Calculated properties

Q: What does r2SCAN+rVV10 give for a (111)-oriented surface of KBiRe₂O₆ (#31) (remark: may be polar)?
A: The specific surface energy is 1.0 J m-2.

Task: estimate the HSE06 result for Ac₅Ge₈ (#40).
Answer: E_form -0.8 eV atom⁻¹

Q: What does r2SCAN give for SrSn₂O₅ (#55)?
A: The density ρ is 6.02 g/cm^3, the formation energy with respect to competing phases is 17 meV/atom and the cohesive energy per atom is 5.05 eV atom⁻¹.

Q: What does r2SCAN give for ZnRu2O5 (Cc)?
A: The density ρ is 6.73 g/cm^3, the formation energy with respect to competing phases is 89 meV/atom and the cohesive energy per atom is 4.75 eV atom⁻¹.